Calculated properties

compound & space group & case & method & result \\
\hline
La2S3 (dilanthanum trisulfide) & No. 62 & (201) slab, outermost layer a half-occupied layer of S, subsurface S (out of LaS), a half-occupied layer of La, La (out of LaS), a half-occupied layer of S and S & r2SCAN+rVV10 & outward relaxation of surface S atoms relative to the slab center 0.20 Å \\
MnGe2F6 & P21/c & (011) surface, ending in half a plane of F over Ge, half a plane of F and GeF & r2SCAN+U & outward relaxation of surface F atoms relative to the slab center -0.52 Å \\